Mn4ZrSn5O15 (Cmm2, no. 35)
functional: PBE+U
unit-cell edge length a: 5.384 Å
lattice parameter b: 26.23 Å
c-axis lattice parameter: 4.904 Å

TaZrSi4 (F222, no. 22), ε_[001] = +1%, uniaxial
functional: DFT-PBEsol
unit-cell edge length a: 4.913 Å
lattice parameter b: 8.419 Å
c-axis lattice parameter: 8.858 Å
D_calc: 6.971 g cm⁻³
nearest-neighbor distance averaged over all atoms: 2.607 Å
smallest first-neighbour distance of zirconium: 2.652 Å

breithauptite (NiSb) (P63/mmc), -2% uniaxial strain along [0001]
functional: DFT (r2SCAN)
unit-cell edge length a: 3.949 Å
c-axis lattice parameter: 5.027 Å
D_calc: 8.828 g cm⁻³
nearest-neighbor distance averaged over all atoms: 2.558 Å
smallest first-neighbour distance of antimony: 2.603 Å
maximum first-shell Sb–neighbour separation r_max: 2.603 Å
lab value: unstrained NiSb (NiAs type, P63/mmc): a = 3.91, c = 5.13 Å; unstrained NiSb (hexagonal, P63/mmc): density 8.23 g/cm³

PbCdSe2 (P4mm, no. 99)
functional: r²SCAN+rVV10
unit-cell edge length a: 5.268 Å
c-axis lattice parameter: 3.985 Å
D_calc: 7.172 g cm⁻³
nearest-neighbor distance averaged over all atoms: 2.768 Å
smallest first-neighbour distance of selenium: 2.679 Å
maximum first-shell Se–neighbour separation r_max: 2.679 Å

TbN (Fm-3m), -1.6% uniaxial strain along [111]
functional: DFT-PBE
unit-cell edge length a: 4.893 Å
D_calc: 9.809 g cm⁻³
nearest-neighbor distance averaged over all atoms: 2.446 Å
smallest first-neighbour distance of terbium: 2.446 Å
maximum first-shell Tb–neighbour separation r_max: 2.446 Å
average strain perpendicular to the loading direction: 0.324 %
lab value: unstrained TbN (NaCl type, Fm-3m): a = 4.936 Å; unstrained TbN (cubic, Fm-3m): density 9.55 g/cm³ (298 K)

CdZn3S4 (P3m1)
functional: DFT-PBE
unit-cell edge length a: 3.920 Å
c-axis lattice parameter: 12.96 Å
D_calc: 4.206 g cm⁻³
nearest-neighbor distance averaged over all atoms: 2.378 Å
smallest first-neighbour distance of cadmium: 2.502 Å
maximum first-shell Cd–neighbour separation r_max: 2.550 Å

ordered W0.8Mo0.2 (R-3m, no. 166)
functional: DFT-PBEsol
unit-cell edge length a: 4.457 Å
c-axis lattice parameter: 13.64 Å
D_calc: 17.65 g cm⁻³
nearest-neighbor distance averaged over all atoms: 2.728 Å

W4MoN5 (P-6m2), +1.6% biaxial strain in the (0001) plane
functional: DFT-PBEsol
unit-cell edge length a: 2.892 Å
c-axis lattice parameter: 14.18 Å
D_calc: 14.57 g cm⁻³
nearest-neighbor distance averaged over all atoms: 2.181 Å
smallest first-neighbour distance of tungsten: 2.157 Å
maximum first-shell W–neighbour separation r_max: 2.194 Å